Computed values

[PBE+D3] zinc-blende AlN: TO phonon wavenumber at the Brillouin zone centre = 654 cm⁻¹ [experiment: zone-centre TO phonon 655 cm⁻¹ (zincblende)]